First-principles data

According to r2SCAN+D3(BJ)-ATM, AuSn2In (space group I4/mmm) (on the lattice of AuAg2In) has a density of states within about 0.2 eV of the Fermi level of 0.343 states/eV per atom.

At the SG4 level, CaIrGe3 (space group I4mm, No. 107) shows a density of states within about 0.2 eV of the Fermi level of 0.340 states/eV per atom.

At the r2SCAN+rVV10 level, trinickel aluminide (Ni3Al) (space group I4/mmm, No. 139) shows a density of states within about 0.2 eV of the Fermi level of 1.275 states/eV per atom and a mean Fermi velocity of 1.843 10⁵ m/s.

At the PBEsol level, Cr3N (space group P6_322, No. 182) (biaxially strained by -4.5% in the (0001) plane) shows a density of states within about 0.2 eV of the Fermi level of 0.896 states/eV per atom, an energy relative to the unstrained cell of 68.89 meV/atom and a mean in-plane stress, positive in tension of -26.26 GPa.

At the LDA level, Fe2Co (space group I4/mmm, No. 139) (under 8 GPa pressure) shows a density of states within about 0.2 eV of the Fermi level of 0.707 states/eV per atom, a mean Fermi velocity of 3.847 10⁵ m/s, a spin polarisation near the Fermi level of -36.02 % and a largest spin moment on one atom of 2.539 μB.

According to HSE06, Ti3NbC2N2 (space group Cmmm, No. 65) has a density of states within about 0.2 eV of the Fermi level of 0.286 states/eV per atom.

According to PBEsol, TaRuSi (space group Cmcm, No. 63) (cell parameters taken from TaCoSi) has a density of states within about 0.2 eV of the Fermi level of 0.757 states/eV per atom, a Drude plasma energy (mean over directions) of 4.746 eV and a resistivity times mean free path, ρλ (mean over directions) of 9.155 10⁻¹⁶ Ω m².

At the PBEsol level, SrCuIn2Ge (space group I4mm, No. 107) shows a density of states within about 0.2 eV of the Fermi level of 0.260 states/eV per atom, a shear modulus (Hill average) of 34.55 GPa, a Young's modulus (Hill average) of 86.91 GPa, an elastic constant C11 of 93.37 GPa, an elastic constant C12 of 42.04 GPa and an elastic constant C13 of 38.33 GPa.

At the HISS level, elemental lithium (Li) (space group Im-3m, No. 229) (+2.4% uniaxial deformation along [001], cell otherwise fixed) shows a density of states within about 0.2 eV of the Fermi level of 0.398 states/eV per atom, a mean Fermi velocity of 10.35 10⁵ m/s, an energy relative to the unstrained cell of 0.345 meV/atom and a uniaxial stress, positive in tension of 0.299 GPa.

According to rev-vdW-DF2, MgCoGe (space group P4/nmm) has a density of states within about 0.2 eV of the Fermi level of 0.628 states/eV per atom.

According to LAK, A15 Ta3Au (space group Pm-3n) (+0.5% uniaxial strain along [001]) has a density of states within about 0.2 eV of the Fermi level of 1.235 states/eV per atom.

At the r2SCAN level, Ca2NiPtGa (space group Imm2, No. 44) shows a density of states within about 0.2 eV of the Fermi level of 0.462 states/eV per atom.